Na7TeZn2 (R3m)
functional: DFT (PBE)
density ρ: 2.29 g cm⁻³
energy relative to competing phases: 60 meV per atom
cohesive energy: 1.46 eV atom⁻¹
density of states at the Fermi energy: 0.29 per eV per atom

Au5EuGe3Na (P4/nmm)
functional: the learned potential PET-OMATPES, at its own relaxed structure and not DFT's
average atomic volume at the MLIP-relaxed geometry: 21.27 Å3/atom
ΔE_f (MLIP-only relaxation): -0.358 eV atom⁻¹
energy above the hull after geometry optimization with a machine-learning force field alone: 49 meV per atom

AsNpPd (P63/mmc)
functional: r2SCAN meta-GGA
density ρ: 10.99 g cm⁻³
energy relative to competing phases: -82 meV per atom
cohesive energy: 4.90 eV atom⁻¹
density of states at the Fermi energy: 0.14 per eV per atom

lead hafnate (Ima2)
functional: DFT (PBE)
net magnetic moment μ: 0.00 μ_B/atom